Calculated properties

SrIrCuZn in R3m
functional: DFT (r2SCAN)
ρ: 8.000 g/cm³
mean NN distance: 2.609 Å
lattice parameter along the a axis: 4.315 Å
c-axis length: 15.78 Å
Ir-site bond length averaged over the 6 nearest neighbours: 2.537 Å